Calculated properties

At the N12 level, Ga4NP2Bi (Pmm2, no. 25) shows a formation energy of -0.06 eV per atom.
According to PBEsol0, In2GaN3 (indium gallium nitride) (P-3m1, no. 164) (+1.5% uniaxial deformation along [0001], cell otherwise fixed) has a calculated band gap of 1.98 eV.
At the HSE level, Al3B2P3As2 (R3m, no. 160) (-1.5% (0001) biaxial strain) shows a lowest optical phonon at the zone centre (negative if imaginary) of 67.58 cm⁻¹.
At the GGA-PBEsol level, SnGe2 (P-3m1) (+1% biaxial strain in the (0001) plane) shows a density of states within about 0.2 eV of the Fermi level of 0.066 states/eV per atom, an energy relative to the unstrained cell of 2.053 meV/atom and a mean in-plane stress, positive in tension of 1.204 GPa.
According to GGA-PBEsol, orthorhombic Cu2GeSe3 (-0.5% (010) biaxial strain) has a density of states within about 0.2 eV of the Fermi level of 0.144 states/eV per atom, an energy relative to the unstrained cell of 0.419 meV/atom and a mean in-plane stress, positive in tension of -0.648 GPa.
According to LAK, RbCdIrBr6 (rubidium cadmium iridium bromide) (P312, no. 149) (remark: doubtful: it includes the strain energy of another functional's geometry) has a formation energy of -1.15 eV per atom.
According to r²SCAN, Cs2Mg2CuAgSe4 (C2/m, no. 12) (remark: doubtful: the cell and its end members may not have kept one structure) has an energy of mixing from CsMgCuSe2 and CsMgAgSe2 in the Cmme structure of -1.216 meV/atom.
At the LDA level, Ga3B2As4Sb (Cm, no. 8) (remark: doubtful: the gap is so narrow that the bands may be crossed or inverted) shows a calculated band gap of 0.02 eV.